hybrid DFT (HSE06) gives a tin-for-aluminum substitution in MgZr6Al in P4/mmm (1/4 substitution) a substitution energy of -0.4 eV. hybrid DFT (HSE06) predicts that a zirconium-for-niobium substitution (6-fold site) in Nb3Si2 in P4/mbm (1/18 substitution) has a substitution energy of -0.5 eV. DFT (LDA) predicts that a phosphorus-for-sulfur substitution (site 2 of 3) in enargite Cu3AsS4 (1/16 substitution) (remark: doubtful: it includes the strain energy of another functional's geometry) has a substitution energy of 1.0 eV. SevenNet-l3i5 (machine-learned potential) gives a chlorine-for-oxygen substitution in SrLa2AlO in P2/m (1/6 substitution) a substitution energy of 3.4 eV. DFT (r2SCAN) gives Sn substituting for Ge (site 1 of 5) in VMo3Ge5Si3 in Pm (1 in 10) a substitution energy of 0.7 eV. PBEsol+D3(BJ) gives a cesium-for-barium substitution (6-fold site) in Ba3SeO6 in R-3 (1/9 substitution) (remark: doubtful: it includes the strain energy of another functional's geometry) a substitution energy of 4.8 eV. DFT-PBEsol predicts that a silicon-for-aluminum substitution in TaW6Al in P4/mmm (1/4 substitution) has a substitution energy of -0.1 eV. r2SCAN+rVV10 gives an indium-for-tin substitution (next to 5 S and 1 Te) in Sn4S6SeTe in Cm (1/8 substitution) (remark: doubtful: it includes the strain energy of another functional's geometry) a substitution energy of 0.2 eV. DFT (r2SCAN) predicts that a titanium-for-tungsten substitution in NbWMn4 in F-43m (1/4 substitution) (remark: doubtful) has a substitution energy of -0.9 eV. r2SCAN+rVV10 predicts that a chlorine-for-bromine substitution in KIBr2 in R-3m (1/14 substitution) (remark: doubtful: it includes the strain energy of another functional's geometry) has a substitution energy of -0.2 eV. hybrid DFT (HSE06) predicts that a sodium-for-rubidium substitution in RbI3 in Pnma (1/8 substitution) (remark: doubtful: it includes the strain energy of another functional's geometry) has a substitution energy of 0.9 eV. DFT (LDA) predicts that a sodium-for-magnesium substitution in hexagonal MgB2 (1/8 substitution) (remark: doubtful: it includes the strain energy of another functional's geometry) has a substitution energy of 1.4 eV.